DFT results

Formula & System & Theory & Remark & Energy of mixing from Bi3SbTe6 and Ga3SbTe6 as such sheets [meV/atom] \\
\hline
Bi$_{2}$GaSbTe$_{6}$ & 2D sheet & DFT-PBE & doubtful: the cell and its end members may not have kept one structure & 36.46 \\